DFT results

- Hf2Al (space group P63/mmc, No. 194): LAK DOS within ~0.2 eV of EF 0.768 states/eV per atom
- Mg4Bi6O13 (space group Amm2): DFT (PBEsol) E_form -1.66 eV/atom
- Sr2IrRuFe2Sn4 (space group C222, No. 21), constrained to the Sr2IrRuFe2Ge4 lattice: HSEsol DOS within ~0.2 eV of EF 0.328 states/eV per atom, spin polarisation of the electronic states near the Fermi level 19.33 %, maximum site-projected spin moment 3.032 Bohr magnetons
- ordered Cd0.2Hg0.2Zn0.6S0.6Te0.4 (space group Cm, No. 8): HSE06 hybrid DFT ΔE_mix vs. Cm Cd2Zn3S3Te2 and Cm Hg2Zn3S3Te2 0.710 meV per atom
- Cu3N (space group Pm-3m): HSE06 hybrid DFT E_form 0.19 eV/atom [observed: formation enthalpy = 17.8 kcal/mol (298 K)]
- TaZr3CN3 (space group Pmm2): DFT (PBEsol) mass density 9.087 g/cm3, average nearest-neighbor distance ⟨dNN⟩ 2.241 angstrom, lattice parameter a 3.200 angstrom, b-axis lattice constant 4.530 angstrom, length of lattice vector c 6.412 angstrom, mean bond length between the Ta site and its 6 nearest neighbours 2.239 angstrom
- CdZn3S3Se (space group R3m): r2SCAN meta-GGA mean atomic volume 21.7 A^3/atom
- CoCuAl (space group I4mm), -3.6% uniaxial strain along [110]: DFT-LDA DOS within ~0.2 eV of EF 0.567 states/eV per atom, avg. Fermi velocity vF 3.482 10⁵ m/s
- rock-salt ScS (space group Fm-3m, No. 225), +2.4% [110] uniaxial strain: DFT-LDA DOS within ~0.2 eV of EF 0.482 states/eV per atom, avg. Fermi velocity vF 7.665 10⁵ m/s, E_strain 3.984 meV per atom, uniaxial normal stress (compression negative) 3.127 GPa
- AuPS2 (space group Cm): PET-MAD-S 1.6+D3(BJ) (machine-learned potential) (remark: without LO-TO splitting) top zone-centre optical mode 671 cm⁻¹
- AgTl2TaO4 (space group Cm, No. 8): DFT-LDA calculated bandgap energy 2.30 eV
- ordered Sc0.75Al0.25N (space group R-3m, No. 166): r2SCAN meta-GGA mean atomic volume 10.7 A^3/atom
- W2TiSiC4 (space group P3m1, No. 156), biaxial ε∥ = -1%, (0001) plane: r2SCAN meta-GGA εzz (z normal to the (0001) plane) 0.911 %
- SrPbCu2O2Te2 (space group P3m1): rVV10 elastic constant C33 66.53 GPa, elastic constant C44 16.11 GPa, polycrystalline Poisson's ratio ν (Hill average) 0.407, vL (polycrystal) 3.239 km/s, transverse elastic wave velocity in the polycrystal 1.282 km/s, Debye temperature from elastic constants 151.9 K
- CsCu3S2 (space group C2/m, No. 12), constrained to the TlCu3S2 lattice: DFT (PBEsol) (remark: without LO-TO splitting) top zone-centre optical mode 343 cm⁻¹
- CoIr3Sb4S4 (space group R3, No. 146): DD-r²SCANH calculated lowest direct bandgap 1.885 eV
- Ba2Al3Ag (space group R-3m): rVV10 (remark: doubtful: it includes the strain energy of another functional's geometry) E_form -0.22 eV/atom
- Ba2ScO3F (space group P4/nmm, No. 129), constrained to the Ba2YO3F lattice: r²SCAN+D3(BJ) calculated bandgap energy 4.25 eV
- GaTaSe4 (space group P2/c, No. 13): DFT (PBEsol) mean bond length between the Ga site and its 6 nearest neighbours 2.703 angstrom
- Na2LiAu3C6 (space group R32, No. 155): HSE06 hybrid DFT directional harmonic mean hole mass ⟨1/mh*⟩⁻¹ 0.855 mₑ, GH 19.12 GPa, aggregate Young's modulus Y (VRH) 49.49 GPa, elastic constant C11 24.52 GPa, elastic constant C12 16.22 GPa, elastic constant C13 1.41 GPa
- ordered AlP0.4As0.2Sb0.4 (space group R3m, No. 160): DFT (PBEsol) K0 67 GPa
- Cs2GeF2Cl4 (space group I4/mmm, No. 139), biaxial ε∥ = +3%, (001) plane: r²SCAN+D3(BJ)-ATM calculated bandgap energy 3.81 eV
- Cu3Sb (space group I4/mmm): MS-PBEl DOS within ~0.2 eV of EF 0.356 states/eV per atom, avg. Fermi velocity vF 8.913 10⁵ m/s
- PtBiTe (space group Pmn21), +1.6% uniaxial strain along [001]: PET-OMAD-S (machine-learned potential) lowest optical-branch frequency at the BZ center (negative for an imaginary mode) 45.55 cm⁻¹